| formula | space group | case | theory | result | experiment |
|---|---|---|---|---|---|
| AgORb | I4/mmm | - | r2SCAN meta-GGA | clamped-ion dielectric permittivity ε(∞) 3.55; frequency of the lowest-lying optic mode at the zone centre 41 cm^-1; maximum zone-center phonon frequency with LO-TO splitting 542 cm^-1 | - |
| MnB | Cmcm | - | phonons alone in PBEsol, with the spins held in order, at 300 K | electronic mean free path ℓ (300 K, phonon scattering only) 5.2 nm; electron-phonon resistivity ρe-ph at T = 300 K 19.07 μΩ-cm | MnB (Pnma): resistivity = 57 μΩ cm (293 K) |
| As4Sr3 | Fdd2 | - | HSE06 hybrid DFT | calculated Eg^dir 1.45 eV; calculated band gap with SOC 1.16 eV; calculated density 4.64 g/cc; E_hull (compound itself excluded from the hull) -5 meV atom⁻¹ | - |
| AgCdO2 | P-1 | temperature: 300, grain: 20, mass of: Ag, mass: 197.0 | Boltzmann equation in r2SCAN, with Ag's mass set to 197 | relative coherence contribution to the lattice thermal conductivity at 300 K (BTE, r2SCAN, one element's mass changed) 2.46 %; Γ_4ph/Γ_total of heat-carrying phonons at 300 K (r2SCAN, BTE, mass of one element changed) 11.6 %; Λ50 at 300 K (phonon BTE, r2SCAN, mass of one element changed) 35.9 nm; lattice thermal conductivity along the a axis at 300 K from the Boltzmann transport equation in r2SCAN with the atomic mass of one element changed 4.78 W/(m·K); b-axis lattice thermal conductivity at 300 K (BTE, r2SCAN) with the atomic mass of one element changed 6.98 W/(m·K); c-axis lattice thermal conductivity at 300 K from the Boltzmann transport equation in r2SCAN with the atomic mass of one element altered 5.61 W/(m·K) | - |
| BeS4Zn3 | I-42m | - | r2SCAN+rVV10 | mean linear thermal expansion coefficient at 300 K within the full quasi-harmonic approximation (r2SCAN) 7.0 10⁻⁶/K; degree of cancellation of the positive thermal expansivity contribution by negative-γ phonon modes at T = 300 K (r2SCAN meta-GGA) 5 %; adiabatic temperature rise per unit pressure at 300 K from dispersion-corrected r2SCAN 3.12 K/GPa | - |
| LaTlSn2 | P4/mmm | - | r2SCAN+rVV10 | shear modulus 33 GPa; Young's modulus E 84 GPa | - |
| PdBi | P21/c | - | DFT (PBEsol) | heat of formation -0.33 eV per atom | - |
| OScTi(001) surface | P4/nmm | - | DFT (PBEsol) | work function 1.61 eV | - |